Task: estimate the DFT (PBEsol) result for Al on the Si site (AlSi) in CaPd2GeSi [I4mm] (substitution level 1/5).
Answer: substitutional energy 0.24 eV